First-principles data

Q: What does HSEsol give for the O vacancy paired with As incorporated on the Si sublattice in quartz (silica) (P3221, trigonal) (ground-state structure at each charge state q) (remark: not checked against measurements)?
A: The E(0/−) - E_VBM is 5.35 eV, the ∂(ε(0/-1) − E_VBM)/∂P is 47 meV/GPa and the pressure coefficient of EC − ε(0/-1) is 57 meV/GPa.